Computed values

Q: What does r²SCAN+rVV10 give for an unsupported 8-cation-layer (110) slab cleaved from ferroelectric o-HfO2 (Pca21) (polar axis c, bare) (remark: not checked against measurements)?
A: The surface stress f along the 5.04 Å cell axis (f > 0 for tension) is -2.72 N/m, the surface stress f_⊥ (perpendicular to the 5.04 Å cell edge, positive for tension) is 0.77 N/m and the absolute off-diagonal component of the surface stress tensor, with one axis along the 5.04 Å cell edge is 0.01 N/m.